Simulation summary

According to r2SCAN, carbon incorporated on the oxygen sublattice complexed with fluorine incorporated on the oxygen sublattice in β-Ga2O3 (C2/m) (charge -1, on the O site with 4 Ga at 1.87 to 2.07 Å and the O site with 3 Ga at 1.84 to 1.94 Å) (remark: such values missed their lab check, which had only other elements) has an initial-state chemical shift of the Ga 2p binding energy with respect to the defect-free host, averaged over 2 atoms located 1.6 Å from the center of the defect of -0.67 eV, an initial-state shift in Ga 2p core-electron binding energy (ΔCEBE) from its perfect-crystal value, for a single atom 2.6 Å from the defect center of -0.87 eV, an initial-state shift in Ga 2p core-electron binding energy (ΔCEBE) from its perfect-crystal value, for a single atom 3.1 Å from the defect center of 0.14 eV and an initial-state shift in Ga 2p core-electron binding energy (ΔCEBE) from its perfect-crystal value, for a single atom 3.2 Å from the defect center of -0.97 eV.